[DFT-LDA] zinc-blende GaSb in F-43m, -3% uniaxial strain along [111]: lowest zone-centre optic mode frequency (negative when imaginary) = 229.9 cm-1
[revPBE] Sn₂CuAg₅ in #25 (remark: doubtful: it includes the strain energy of another functional's geometry): formation energy per atom = 0.02 eV/atom
[DFT-LDA] zirconium nitride bromide (ZrNBr), 2D sheet, strained -1% along both in-plane axes: calculated bandgap energy = 1.63 eV
[MS2] Sr2HfSnO6 in P4/mcc (remark: doubtful: it includes the strain energy of another functional's geometry): total-energy difference E − E(ordered I4/m) = 4.552 meV/atom
[SevenNet-l3i5+D3(BJ) (machine-learned potential)] Sr2ZrTiO6 in Amm2: G_Hill = 37.71 GPa, Hill Young's modulus EH = 103.5 GPa, Hill-averaged Poisson ratio = 0.372, longitudinal wave velocity of the polycrystalline aggregate = 6.056 km s⁻¹, polycrystalline shear wave velocity = 2.736 km s⁻¹, Debye temperature ΘD from the average sound velocity = 385.6 K
[GGA-PBEsol] ordered Ta₀.₅Nb₀.₅Si₀.₅Ge₀.₅ in #25, at 6 GPa: N(E) within ~0.2 eV of EF = 0.361 states/eV per atom
[GGA-PBE] ordered ZnSn₀.₅Si₀.₂₅Ge₀.₂₅O₃ in #146: calculated minimum vertical band gap = 1.487 eV
[SevenNet-l3i5 (machine-learned potential)] TaTiGe₂Si₂ in #5: volume = 15.4 Å3/atom